Simulation summary

Compound	Space group	System	Theory	Result
ordered Cd0.5Zn0.5S (11-20)	P3m1	film thickness 5.9 Å	DFT-r2SCAN	mean distance to the closest neighbouring atom 2.335 Å; height difference between the highest and lowest nuclei in the film 4.401 Å; shortest interatomic distance 2.247 Å
WSSe	R3m	ultrathin sheet, 3 monolayers	PBE+D3(BJ)	mean distance to the closest neighbouring atom 2.453 Å; thickness d from the bottommost to the topmost atom 15.79 Å; average interlayer distance d 6.263 Å
NaNCO	R3m	(11-20) surface, 8.6 Å film	DFT-r2SCAN	mean distance to the closest neighbouring atom 1.487 Å; height difference between the highest and lowest nuclei in the film 7.315 Å; shortest interatomic distance 1.185 Å
o-yttrium manganate (100)	-	film thickness 8.4 Å	DFT-PBEsol	mean distance to the closest neighbouring atom 1.962 Å; height difference between the highest and lowest nuclei in the film 7.295 Å; shortest interatomic distance 1.842 Å
FeB-type titanium monosilicide (010)	Pnma	film thickness 9.1 Å	DFT-PBEsol	mean distance to the closest neighbouring atom 2.442 Å; height difference between the highest and lowest nuclei in the film 7.442 Å; shortest interatomic distance 2.368 Å
RuO2	P42/mnm	(001) surface, 10.8 Å film	DFT-PBEsol	mean distance to the closest neighbouring atom 1.895 Å; height difference between the highest and lowest nuclei in the film 9.109 Å; shortest interatomic distance 1.822 Å
caesium triiodide (001)	Pnma	film thickness 5.2 Å	DFT-PBE	mean distance to the closest neighbouring atom 3.180 Å; height difference between the highest and lowest nuclei in the film 5.462 Å; shortest interatomic distance 2.886 Å
W3Mo2	Fmmm	(010) surface, 6.7 Å film	DFT-r2SCAN	mean distance to the closest neighbouring atom 2.678 Å; height difference between the highest and lowest nuclei in the film 4.338 Å; shortest interatomic distance 2.672 Å
delta′-niobium(III) nitride (10-10)	-	film thickness 10.2 Å	DFT-PBEsol	mean distance to the closest neighbouring atom 2.150 Å; height difference between the highest and lowest nuclei in the film 9.008 Å; shortest interatomic distance 2.116 Å
LiRuGa2	-	(110)-oriented film, about 11 Å thick, with indium in place of the outermost gallium	DFT-PBE	mean distance to the closest neighbouring atom 2.596 Å; thickness d from the bottommost to the topmost atom 9.560 Å; nearest-neighbour distance from a substitution site to the rest of the slab 2.685 Å
Sn3PtSe8	C2/m	ultrathin sheet, 1-layer-thick film	rev-vdW-DF2	mean distance to the closest neighbouring atom 2.618 Å; thickness d from the bottommost to the topmost atom 3.247 Å; lattice parameter a 7.628 Å
VCoB2 (100)	I-4m2	film thickness 4.4 Å	DFT-PBEsol	mean distance to the closest neighbouring atom 1.925 Å; height difference between the highest and lowest nuclei in the film 2.848 Å; shortest interatomic distance 1.739 Å